Sc/1T-HfS$_{2}$ monolayer with one upper-face S monovacancy (one Sc atom, no substrate), where it lands from above by r2SCAN+rVV10 (remark: this method missed its lab check) => height above the sheet's mid-plane 2.37 Å
Fe adatom on free-standing 1H-MoSe$_{2}$ monolayer with a MoSe_3 vacancy cut from the upper face, one Mo removed with three of its Se neighbours, at the transition state for passing through by r2SCAN+rVV10 => height above the sheet's mid-plane 0.05 Å, Bader charge of Fe 0.58 e, Hirshfeld moment of Fe 2.87 μB, net spin moment 2 μB, shortest Fe-Se distance 2.35 Å, shortest Fe-Mo distance 2.68 Å
one strontium atom on an unsupported GaSe monolayer with one selenium vacancy on the upper side, at the transition state for passing through by r2SCAN+rVV10 => height above the sheet's mid-plane 0.31 Å, Bader charge of Sr 1.43 e, Hirshfeld moment of Sr 0.00 μB, net spin moment 0.0 μB, shortest Sr-Ga distance 2.88 Å, shortest Sr-Se distance 2.99 Å
one zirconium atom on an unsupported 1H-phase MoTe$_{2}$ monolayer with one tellurium vacancy on the upper side, where it lands from below by r2SCAN+rVV10 (remark: this method missed its lab check) => height above the sheet's mid-plane -3.49 Å
single V atom on free-standing monolayer 1H-MoTe$_{2}$ with one Te of the top layer substituted by O, at the transition state for passing through by r2SCAN+rVV10 => height above the sheet's mid-plane -2.27 Å, Bader charge of V 0.87 e, Hirshfeld moment of V 2.25 μB, net spin moment 3 μB, shortest V-Te distance 2.49 Å, shortest V-Mo distance 2.50 Å
Zr/1T-ZrS$_{2}$ monolayer with one upper-face S monovacancy (one Zr atom, no substrate), at its deepest site by r2SCAN+rVV10 => height above the sheet's mid-plane 2.49 Å, Bader charge of Zr 1.41 e, Hirshfeld moment of Zr 0.00 μB, net spin moment 0.0 μB, shortest Zr-S distance 2.42 Å, shortest Zr-Zr distance 3.07 Å